First-principles data

Ba$_{3}$Sc$_{2}$F$_{12}$ (space group P4/mbm, no. 127), n-type carriers
functional: r²SCAN with spin–orbit coupling
remark: The electrons are so heavy that they may hop rather than move in bands, which the calculation assumes
Seebeck coefficient at 900 K (doping 1e+18 per cm³): -842 μV/K
Seebeck coefficient at 900 K (doping 1e+19 per cm³): -644 μV/K
Seebeck coefficient at 900 K (doping 1e+20 per cm³): -446 μV/K
Seebeck coefficient at 900 K (doping 1e+21 per cm³): -247 μV/K

titanium(IV) carbonate (space group P2$_{1}$/c, no. 14)
functional: r2SCAN
remark: without LO-TO splitting
top optical phonon: 1597 cm⁻¹

Na$_{6}$O(SO$_{4}$)$_{2}$ (space group Fm-3m, no. 225)
functional: r2SCAN
strongest Raman line: 989 cm-1
strongest Raman line percent of area: 53
strongest Raman line efficiency: 48 ×10⁻⁹ per cm per sr
total Raman efficiency: 91 ×10⁻⁹ per cm per sr
mean electronic permittivity: 2.24

PdSn$_{4}$ (space group Ccce, no. 68), at 300 K
functional: r2SCAN
median speed (heat carriers along the best direction): 1.3 km/s
median lifetime (heat carriers along the best direction): 15 ps

InSbSe (space group Cm, no. 8)
functional: r²SCAN+rVV10 and r²SCAN
elastic constant (C44): 25.9 GPa
elastic constant (C55): 18.4 GPa
elastic constant (C66): 21.7 GPa
elastic constant (C15): 5.0 GPa
elastic constant (C25): 9.0 GPa
elastic constant (C35): -0.6 GPa

AlBiHf2Pd2 (space group I-42d, #122), electron carriers
functional: r²SCAN with spin–orbit coupling
remark: The undoped crystal's own electrons and holes change the coefficient by 10 μV/K or more up to 10¹⁹ per cm³ at 600 K and up to 10²⁰ at 900 K, and the second set's often at heavier doping and lower temperature too. Those values hang on the gap, and on giving electrons and holes the same relaxation time. HSE06 gives these bands a gap of 0.56 eV
Seebeck coefficient at 300 K (doping 1e+18 per cm³): -450 μV/K
Seebeck coefficient at 300 K (doping 1e+19 per cm³): -261 μV/K
Seebeck coefficient at 300 K (doping 1e+20 per cm³): -133 μV/K
Seebeck coefficient at 300 K (doping 1e+21 per cm³): -42 μV/K

YbCuSb (space group P6$_{3}$/mmc, no. 194), n-type carriers
functional: r²SCAN with spin–orbit coupling
remark: The undoped crystal's own electrons and holes change the coefficient by 10 μV/K or more up to 10²¹ per cm³ at 300 K, up to 10²¹ at 600 K and up to 10²¹ at 900 K, and the second set's often at heavier doping and lower temperature too. Those values hang on the overlap, and on giving electrons and holes the same relaxation time. r2SCAN can close a real gap
Seebeck coefficient at 600 K (doping 1e+18 per cm³): -71 μV/K
Seebeck coefficient at 600 K (doping 1e+19 per cm³): -71 μV/K
Seebeck coefficient at 600 K (doping 1e+20 per cm³): -70 μV/K
Seebeck coefficient at 600 K (doping 1e+21 per cm³): -65 μV/K

Hg$_{2}$CdTe$_{2}$S (space group Cmc2$_{1}$, no. 36)
functional: HSE06 with spin–orbit coupling
undoped Seebeck coefficient (a, 300 K): -663 μV/K
undoped Seebeck coefficient (a, 600 K): -346 μV/K
undoped Seebeck coefficient (a, 900 K): -240 μV/K
undoped Seebeck coefficient (b, 300 K): -674 μV/K
undoped Seebeck coefficient (b, 600 K): -336 μV/K
undoped Seebeck coefficient (b, 900 K): -226 μV/K

Mg2SeS (space group P-4m2)
functional: r2SCAN
mean on site force constant (Mg): 104 N/m
mean on site force constant (Se): 118 N/m
mean on site force constant (S): 119 N/m

Te2Se (space group R3m), Se 3d5/2 core level
functional: HSE06
binding energy from the valence band top: 52.24 eV

potassium hexafluororhodate(IV) (space group P-3m1, no. 164)
functional: r2SCAN
vibrational free energy (50 K): 44 meV/atom
vibrational free energy (100 K): 40 meV/atom
vibrational free energy (200 K): 24 meV/atom
vibrational free energy (298 K): -2 meV/atom
vibrational free energy (600 K): -123 meV/atom
vibrational free energy (1000 K): -340 meV/atom

Ag$_{2}$ScGaS$_{4}$ (space group I-4, no. 82), at 300 K
functional: r2SCAN
cubic forces at classical thermal displacements percent of harmonic: 23
four phonon percent of heat carrying phonons scattering: 35
tunnelling percent of conductivity: 22

Ca$_{3}$In$_{2}$P$_{4}$ (space group Pnnm, no. 58), holes
functional: r²SCAN with spin–orbit coupling
highest power factor over relaxation time (300 K): 4.4 ×10¹⁰ W/(m K² s)
highest power factor over relaxation time (600 K): 14 ×10¹⁰ W/(m K² s)
highest power factor over relaxation time (900 K): 26 ×10¹⁰ W/(m K² s)

Sr$_{3}$Zn$_{2}$Ge$_{4}$ (space group C2/m, no. 12)
functional: r2SCAN
electron phonon coupling lambda: 0.38
three lowest branches share of lambda: 32 %
superconducting temperature: 0.12 K
superconducting temperature anisotropic: 0.41 K
superconducting temperature by McMillan's formula: 0.14 K
superconducting temperature by Allen and Dynes formula: 0.14 K

Co$_{4}$Ga$_{3}$Al (space group P4/mmm, no. 123)
functional: r2SCAN
highest mode slope: 3.4 cm-1/GPa
highest mode Gruneisen parameter: 1.65
least Gruneisen parameter of modes from 50 cm-1: 1.6
bulk modulus: 185 GPa

SrAl$_{2}$As$_{2}$O$_{7}$ (space group R32, no. 155)
functional: r2SCAN
remark: signs depend on the cell's orientation
ions' part of the Pockels coefficient (r11): -0.34 pm/V
ions' part of the Pockels coefficient (r41): -0.10 pm/V